First-principles data

| Compound | Symmetry | Theory | Result |
|---|---|---|---|
| MgCdTe₂ | Pmc2₁, no. 26 | r2SCAN and r2SCAN+rVV10 | max. EO coefficient rij 3.83 pm/V; largest EO figure of merit n³r 56.7 pm/V; highest n³r normalized by the relative permittivity in the field direction 6.43 pm/V |
| Pb₁₅TiO₁₇ | Pmm2, no. 25 | r2SCAN and r2SCAN+rVV10 | max. EO coefficient rij 1.19 pm/V; largest EO figure of merit n³r 17.4 pm/V; highest n³r normalized by the relative permittivity in the field direction 1.44 pm/V |
| LaYS₂F₂ | P4mm, no. 99 | r2SCAN | max. EO coefficient rij 0.71 pm/V; largest EO figure of merit n³r 6.73 pm/V; highest n³r normalized by the relative permittivity in the field direction 0.43 pm/V |
| Zn₂(BO₃)(OH) | P2₁, no. 4 | r2SCAN | max. EO coefficient rij 1.63 pm/V; largest EO figure of merit n³r 7.78 pm/V; highest n³r normalized by the relative permittivity in the field direction 1.37 pm/V |
| InGeF₇ | P2₁, no. 4 | r2SCAN | max. EO coefficient rij 0.43 pm/V; largest EO figure of merit n³r 1.51 pm/V; highest n³r normalized by the relative permittivity in the field direction 0.18 pm/V |
| Bi6TiO8(PO4)2 | C2 | r2SCAN | max. EO coefficient rij 7.64 pm/V; largest EO figure of merit n³r 86.4 pm/V; highest n³r normalized by the relative permittivity in the field direction 2.21 pm/V |
| Cu₆ZrWS₈ | F4̄3m, no. 216 | r2SCAN | max. EO coefficient rij 0.31 pm/V; largest EO figure of merit n³r 4.74 pm/V; highest n³r normalized by the relative permittivity in the field direction 0.72 pm/V; optical index n 2.479 |
| Na2ZnSiO4 | Pna21 | r2SCAN | max. EO coefficient rij 1.28 pm/V; largest EO figure of merit n³r 5.41 pm/V; highest n³r normalized by the relative permittivity in the field direction 0.63 pm/V |
| MgZnSe₂ | P3m1, no. 156 | r2SCAN and r2SCAN+rVV10 | max. EO coefficient rij 1.75 pm/V; largest EO figure of merit n³r 21.2 pm/V; highest n³r normalized by the relative permittivity in the field direction 2.62 pm/V |
| wurtzite GaAs | P63mc | r2SCAN | max. EO coefficient rij 2.74 pm/V; largest EO figure of merit n³r 105 pm/V; highest n³r normalized by the relative permittivity in the field direction 7.82 pm/V |
| BaCaMgBi2 | Cmc21 | r2SCAN and r2SCAN+rVV10 | max. EO coefficient rij 4.35 pm/V; largest EO figure of merit n³r 152 pm/V; highest n³r normalized by the relative permittivity in the field direction 7.90 pm/V |
| tribarium silicate (Ba₃SiO₅) | P4̄3m, no. 215 | r2SCAN | max. EO coefficient rij 5.10 pm/V; largest EO figure of merit n³r 30.8 pm/V; highest n³r normalized by the relative permittivity in the field direction 2.08 pm/V; optical index n 1.82 |
| SnP₂Se₆ | R3, no. 146 | r2SCAN and r2SCAN+rVV10 | max. EO coefficient rij 4.70 pm/V; largest EO figure of merit n³r 72.0 pm/V; highest n³r normalized by the relative permittivity in the field direction 10.4 pm/V |
| BiGa₃(BO₃)₄ | R32, no. 155 | r2SCAN | max. EO coefficient rij 1.37 pm/V; largest EO figure of merit n³r 10.3 pm/V; highest n³r normalized by the relative permittivity in the field direction 0.84 pm/V |